ωB97M-V//r2SCAN+rVV10 gives the reaction O-H* + Hf(NMe2)4 → O-Hf(NMe2)3* + HNMe2 (Hf(NMe2)4 = tetrakis(dimethylamido)hafnium) at a full inhibitor layer of aniline (bound by aniline + OH* → C6H6N* + H2O; 3.9 per nm²), less one molecule per cell, on amorphous Ta2O5 with 4.7 OH per nm² (1.27 nm² cell) (remark: not checked against measurements; one patch of a glass that a learned potential made; the slab has a lower form) an energy change of reaction from isolated reactants to adsorbed products of -2.14 eV and an overall reaction energy, separated reactants to separated products of -1.49 eV.
r2SCAN+rVV10//rev-vdW-DF2 predicts that the reaction Ti(N(CH3)2)3(Cp)* → Ti(N(CH3)2)3* + (Cp)* on Si-terminated TiSi(210) (axes b < c < a) (remark: this method puts whole depositions too far uphill) has a reaction energy with each species adsorbed separately of -1.59 eV.
RPBE//rev-vdW-DF2 gives the reaction CH3C(CH2)O* → CH3C(CH)O* + H* on N/Ti-terminated TiN(100) (remark: not checked against measurements) a reaction energy with each species adsorbed separately of 0.88 eV.
r2SCAN on r2SCAN+rVV10 geometries gives the reaction Si-F + H2O → Si-OH + HF of one molecule with one Si-F bond in fluorine-doped silicate glass (SiOF) with 7 at% F (Si36F8O68 supercell) (for one representative 1.58 Å bond, attacked Si with Si–F 1.58 Å and Si–O 1.60, 1.60 and 1.63 Å, leaving F bonded to 1 Si) (remark: the same calculation in r2SCAN+rVV10 missed its lab check on reaction energies; the glass is a bond-switching model) a ΔE_rxn (vs. free molecule + empty glass, by-product removed to the gas phase, negative = favourable) of 0.35 eV.
RPBE//rev-vdW-DF2 gives the bond-breaking step RhCl2* → RhCl* + Cl* on chlorine-precovered rhodium (211), 3.7 Cl nm⁻² (cell cross-section 1.07 nm^2) (remark: this method puts whole depositions too far uphill) a reaction energy with each species adsorbed separately of 0.10 eV.
r2SCAN+rVV10//rev-vdW-DF2 gives the reaction Al(CH3)Br2* → AlBr2* + CH3* on Al-terminated Al3Ta(110) (remark: this method puts whole depositions too far uphill) a reaction energy with each species adsorbed separately of 0.66 eV.
rev-vdW-DF2//r2SCAN+rVV10 predicts that the reaction MoCl4* → MoCl3* + Cl* (further dissociation; following MoCl5 → MoCl4* + Cl*; the grafted Mo is bonded to one Ru of the surface) on bare Ru(0001) surface (periodic surface cell, 1.01 nm²) (remark: not checked against measurements) has a reaction energy for forming the product at the most favourable site found of 0.11 eV.
ωB97M-V//r2SCAN+rVV10 gives the reaction N-H* + Si(nPr)Cl3 → N-Si(nPr)Cl2* + HCl (first ligand exchange) on β-Si3N4(0001) with mixed NH2 (6.0 per nm²) and NH (6.0 per nm²) termination (periodic surface cell, 1.50 nm²) (remark: not checked against measurements; other bonds change too) a reaction energy ΔE, separated reactants → separated products of -0.24 eV, a reaction energy from separated reactants to adsorbed products, before desorption of -1.17 eV and a ΔE_des of the gaseous product of 0.92 eV.